First-principles data

| Compound | Space group | Theory | CIELAB lightness L* | a* | b* coordinate in CIELAB colour space | CIELAB chroma |
|---|---|---|---|---|---|---|
| Sr5Rh3 | P63/mcm | DFT (r2SCAN) | 73 | 0.00 | -1 | 1 |